{"formula": "CdAl4As4Se", "sg": "R3m", "case": "(11-20) surface, 6.1 Å film", "xc": "MACE-MPA-0 (machine-learned potential)", "surface energy [J/m²]": 0.55}
{"formula": "trigonal Na2KCsTe2 (10-10) surface", "sg": "P-3m1, #164", "case": "film 4.6 angstroms in thickness", "xc": "PET-OMat-S (machine-learned potential)", "surface energy [J/m²]": 0.39}
{"formula": "orthorhombic BaTeI (010) surface", "sg": "Immm, #71", "case": "film 9.7 angstroms in thickness", "xc": "HSE06", "surface energy [J/m²]": 0.10}
{"formula": "rhombohedral La2Ca3 (11-20) surface", "sg": "R-3m, #166", "case": "film 5.6 angstroms in thickness", "xc": "HSE06", "remark": "doubtful: it includes the strain energy of another functional's geometry", "surface energy [J/m²]": 0.66}
{"formula": "cubic ZrS2 (001) surface", "sg": "Fd-3m, #227", "case": "film 7.7 angstroms in thickness", "xc": "r²SCAN+SOC", "remark": "doubtful: it includes the strain energy of another functional's geometry", "surface energy [J/m²]": 0.56}
{"formula": "Hf6N5", "sg": "C2/m", "case": "(110) surface, 4.6 Å film", "xc": "GGA-PBEsol", "surface energy [J/m²]": 2.47}
{"formula": "tetragonal Y2Ba2Ge2O (100) surface", "sg": "I4/mmm, #139", "case": "film 9.3 angstroms in thickness", "xc": "r²SCAN", "surface energy [J/m²]": 0.95}
{"formula": "Ti3Mo2Al", "sg": "P4/mmm", "case": "(110) surface, 9.1 Å film", "xc": "HSE06", "remark": "doubtful: it includes the strain energy of another functional's geometry", "surface energy [J/m²]": 2.30}
{"formula": "MgTiO3", "sg": "P-1", "case": "(010) surface, 9.7 Å film", "xc": "HSE06", "surface energy [J/m²]": 1.09}
{"formula": "tetragonal RhWNb6 (100) surface", "sg": "I4/mmm, #139", "case": "film 11.4 angstroms in thickness", "xc": "r²SCAN+SOC", "remark": "doubtful: it includes the strain energy of another functional's geometry", "surface energy [J/m²]": 2.51}
{"formula": "monoclinic Zn3Ag2Au6 (100) surface", "sg": "C2/m, #12", "case": "film 13.9 angstroms in thickness", "xc": "HISS", "remark": "doubtful: it includes the strain energy of another functional's geometry", "surface energy [J/m²]": 1.09}
{"formula": "tetragonal Al5AgNi4 (110) surface", "sg": "P4/mmm, #123", "case": "film 6.1 angstroms in thickness", "xc": "r²SCAN", "surface energy [J/m²]": 1.58}